PBEsol run on Ta3Ti3Ir2 (space group R32), on the lattice of Zr3Ti3Ir2 finished: average DOS within approximately ±0.2 eV of the Fermi level = 0.831 states/eV per atom
r2SCAN run on Ge₅SnSe₄Te₂ (space group Pmm2) finished: length of lattice vector a = 3.754 angstrom, length of lattice vector b = 11.90 angstrom, c-axis lattice parameter = 6.957 angstrom, theoretical density = 5.626 g/cm^3, mean nearest-neighbour distance = 2.721 angstrom